Task: estimate the RPBE result for Ru_Si substitution at the Σ11 (113)[1-10] STGB in CaF2-type CoSi2 (with 1.07 solute atoms per square nanometre) (remark: not checked against measurements).
Answer: segregation energy from the same sort of site in bulk CoSi2 (negative if bound) at the most stable site -1.00 eV

Q: What does PBE0-D3(BJ) on r2SCAN+rVV10 geometries give for the reaction Si-N + H2O → Si-OH + H-N of one molecule with one Si-N bond in amorphous hydrogenated silicon-rich nitride (SiN:H) with 13 atomic percent hydrogen (simulation cell Si52N56H16) (one representative bond, d(Si–N) = 1.71 Å, forming ∠Si–N–Si = 105° and 117°, attacked Si bound to 4 N, leaving N to 3 Si) (remark: the glass is a bond-switching model)?
A: The calculated band gap E_g at Γ of the pristine host (no molecule present) is 3.99 eV and the calculated Γ-point band gap of the supercell in the pre-reaction complex is 4.00 eV.

Task: estimate the r2SCAN+rVV10 result for one triplet O2 molecule in a-Si2N2O (at rest in the lowest-energy site of one cell, centered 2.62 Å from the nearest atom of the pristine glass, shortest O–O contact 2.67 Å) (remark: a learned potential made the glass; the search can miss sites where the gas takes an electron or reacts).
Answer: harmonic wavenumber ν̃ of the highest-frequency guest mode in a rigid glass matrix 1610 cm^-1, 2nd highest harmonic eigenfrequency of the guest with the glass immobilised 210 cm^-1, 3rd highest harmonic frequency from the guest-only partial Hessian 170 cm^-1, 4th highest guest harmonic frequency in the frozen-host approximation 140 cm^-1, 5th highest guest harmonic frequency in the frozen-host approximation 100 cm^-1 and 6th highest guest harmonic frequency in the frozen-host approximation 100 cm^-1

Task: estimate the CCSD(T)//ωB97X-D3(BJ) result for the gas-phase dissociative electron attachment e⁻ + Ag(CNMe) → Ag + CNMe⁻ (as loosely held pieces) (CNMe: methyl isocyanide) (remark: not checked against measurements).
Answer: thermochemical reaction threshold ΔE(0 K) 0.45 eV

Q: What does DFT (r2SCAN) give for a Zn atom (bonded to 4 O; 3.26 Å from the defect) at an O vacancy (charge +2; the missing O was bonded to 2 In and 1 Zn; nearest metals In at 2.0 Å, In at 2.1 Å, Zn at 2.8 Å, Zn at 3.3 Å and Zn at 3.5 Å) in amorphous In-Zn oxide (In:Zn = 1:1) (remark: not checked against measurements; a learned potential made the glass; without the cell's charged background, about 0.2 eV higher per unit of positive charge; with the core hole its sign may differ)?
A: The Zn 1s binding energy shift without final-state effects, relative to the Zn average in the defect-free film is 0.16 eV and the ΔE_B(Zn 1s, initial state) with respect to the same site in the defect-free cell is 0.11 eV.

Task: estimate the optB88-vdW//rev-vdW-DF2 result for cyclo[CCCH(O)CHCH]* + * → cyclo[CCCCH(O)CH]* + H* over Ru(10-15) (remark: not checked against measurements).
Answer: Δ_rE for separately adsorbed species 0.13 eV

Task: estimate the r2SCAN-D4//PBE0-D3(BJ) result for the gas-phase reaction HfF4 → HfF3 + F (remark: not checked against measurements).
Answer: molar reaction enthalpy at 298 K 662.4 kJ/mol

Task: estimate the DFT (r2SCAN) result for an O atom (bonded to 1 In, 1 Ga and 1 Zn; 3.13 Å from the defect) at an O vacancy holding two H (charge +2; as one H on metal and a hydroxyl; the missing O was bonded to 2 In, 1 Ga and 1 Zn; nearest metals Ga at 1.7 Å, Zn at 2.0 Å, In at 2.6 Å, In at 2.9 Å and Ga at 3.1 Å) in low-density amorphous InGaZnO4 (5.53 g/cm³) (remark: not checked against measurements; a learned potential made the glass; without the cell's charged background, about 0.2 eV higher per unit of positive charge; with the core hole its sign may differ).
Answer: O 1s binding energy shift without final-state effects, relative to the O average in the defect-free film 0.41 eV and ΔE_B(O 1s, initial state) with respect to the same site in the defect-free cell 0.16 eV

Task: estimate the r2SCAN+rVV10 result for the etch step (*Ge)SiCl3 → *GeCl + SiCl2(g) (SiCl2 leaving; once the site has reacted with 2 Cl2) on (100)-oriented Si0.5Ge0.5 with a 2×1 surface whose dimer atoms each carry one Cl (at the Si that starts bonded to Cl at 2.07, Cl at 2.07, Cl at 2.08, Cl at 2.69 and Ge at 2.55 Å, whose 2.07 Å bond breaks, whose 2.55 Å bond breaks, 1.22 nm² cell) (remark: includes the strain of a crowded layer; one random arrangement of the alloy).
Answer: transition-state shift in the cell's outward dipole moment, referenced to the surface before the step 0.05 e Å, partial atomic charge (Hirshfeld) of the reacting Ge in the transition structure 0.10 e, partial atomic charge (Hirshfeld) of the reacting Si in the transition structure 0.19 e and partial atomic charge (Hirshfeld) of the reacting Cl in the transition structure -0.14 e

Q: What does HSE06 (partly with r2SCAN force constants) + T-matrix and Boltzmann transport give for the H(i) defect in monoclinic hafnium oxide [P2_1/c] (defect charge -1, concentration 1e20 cm⁻³, carrier-phonon scattering not included) (remark: the same calculation in r2SCAN missed its lab check on dopants that give free carriers; the defect's scattering is probably a little low; the host's anharmonic force constants fit less well than usual)?
A: The mode-averaged phonon-defect scattering rate at 1.5 THz with only the interatomic force constants (IFCs) perturbed is 2.9 ns⁻¹, the mode-averaged phonon-defect scattering rate at 2 THz with only the interatomic force constants (IFCs) perturbed is 21 ns⁻¹, the mode-averaged phonon-defect scattering rate at 3 THz with only the interatomic force constants (IFCs) perturbed is 38 ns⁻¹, the mode-averaged phonon-defect scattering rate at 4 THz with only the interatomic force constants (IFCs) perturbed is 42 ns⁻¹, the mode-averaged phonon-defect scattering rate at 6 THz with only the interatomic force constants (IFCs) perturbed is 58 ns⁻¹ and the mode-averaged phonon-defect scattering rate at 8 THz with only the interatomic force constants (IFCs) perturbed is 83 ns⁻¹.

Q: What does RPBE + transition-state theory with r2SCAN vibrations give for vanadium trialuminide [I4/mmm] (D0_22 structure, 0.2 at.% excess V) (remark: the same calculation in r2SCAN missed its lab check on diffusion in compounds; a lower path may exist)?
A: The E_a(Al, ∥ c, 300 °C) for net transport, non-tracer is 2.41 eV, the log10 of the mass-transport (non-tracer) diffusion coefficient of Al along the c axis in cm²/s at 100 °C is -33.9, the log10 of the mass-transport (non-tracer) diffusion coefficient of Al along the c axis in cm²/s at 300 °C is -22.6 and the log10 of the mass-transport (non-tracer) diffusion coefficient of Al along the c axis in cm²/s at 400 °C is -19.5.

Task: estimate the ωB97M-V//r2SCAN+rVV10 result for the reaction GaCH3(g) → GaCH3* (adsorption of a growth species) on H-precovered GaN(000-1) (three-quarters of the surface atoms H-terminated, A = 1.05 nm² per cell) (remark: not checked against measurements).
Answer: energy change on adsorption ΔE -1.24 eV

Task: estimate the r2SCAN ΔSCF on r2SCAN+rVV10 geometries result for a Si atom (in SiH3; bonded to 3 H, and to 3 Mo of the surface) of the adsorbed product of the step SiH4 → SiH3* + H* on bare Mo(110) (coverage 0.89 per nm²) (remark: not checked against measurements; the product may have lower forms).
Answer: XPS chemical shift of Si 2p3/2 vs. Si bonded to 4 H in SiH4(g) (adsorbate-free surface work function added) -2.77 eV, silicon 2p3/2 chemical shift (initial-state part, relative to silicon bonded to 4 H in SiH4 vapour, after adding the work function of the surface without adsorbates) 1.00 eV and screening contribution to the Si 2p3/2 binding energy shift with respect to Si bound to 4 H in gaseous SiH4, with the work function of the adsorbate-free surface added -3.77 eV

Q: What does PBEsol + Boltzmann transport with a constant mean free path give for Li4La3Ge4 [Immm] (crystal structure from r²SCAN, cell edges a, b, c in order of increasing length) (remark: not checked against measurements)?
A: The orbital contribution to the transverse MR ratio (3-axis avg., B·λ = 100 T·nm) is 2.7 %, the orbital contribution to the transverse MR ratio (3-axis avg., B·λ = 1000 T·nm) is 61 %, the relative resistivity change from orbital motion in a longitudinal magnetic field, averaged over three axes at Bℓ = 100 T nm is 0.97 % and the relative resistivity change from orbital motion in a longitudinal magnetic field, averaged over three axes at Bℓ = 1000 T nm is 17 %.

Task: estimate the B2GP-PLYP-D3(BJ)//ωB97X-D3(BJ) result for the gas-phase dissociative electron attachment e⁻ + Ti(tBu)Cl3 → TiCl3 + tBu⁻ (remark: not checked against measurements).
Answer: thermochemical reaction threshold ΔE(0 K) 2.33 eV

Q: What does r2SCAN + Kubo-Greenwood on PBEsol geometries give for randomly placed Cu atoms on Ir sites in iridium [Fm-3m] (mean over directions with stationary atoms, 2.9 defects for every 100 sites of the host lattice) (remark: not checked against measurements)?
A: The residual (zero-temperature) resistivity is 10.3 uOhm cm and the specific residual resistivity of the defects ρ_0/c is 3.6 μΩ cm per % of sites.